Simulation summary

PBE run on Hf2Ir6B7 [P-3, no. 147] finished: density = 15.21 g/cm³, energy above competing phases = 12 meV/atom, cohesive energy = 7.25 eV/atom, states at Fermi level = 0.16 per eV per atom
r2SCAN run on Cs2KInP2 [Ibam, no. 72] finished: density = 3.83 g/cm³, energy above competing phases = -34 meV/atom, cohesive energy = 2.46 eV/atom
r2SCAN run on SrOs2B2 [Fddd, no. 70] finished: density = 10.55 g/cm³, cohesive energy = 6.31 eV/atom, states at Fermi level = 0.589 per eV per atom
r2SCAN run on Ag4IrO4 [I4/m, no. 87] finished: largest atomic moment = 1.03 μB, magnetisation = 0.00 T, lead of parallel spins over the best other order = -94 meV per magnetic atom
r2SCAN run on Na2FeN2 [Ibam, no. 72] finished: bulk modulus = 66 GPa
r2SCAN+D4 run on Hf3NbTe2 [P4mm, no. 99] finished: magnetic moment = 0.00 μB per atom
r2SCAN run on LiYSiO4 [Cc, no. 9] finished: formation energy = -3.23 eV per atom
r2SCAN+U run on K2Ag4Cr3O12 [C2/m] finished: density = 4.58 g/cm³, energy above competing phases = 15 meV/atom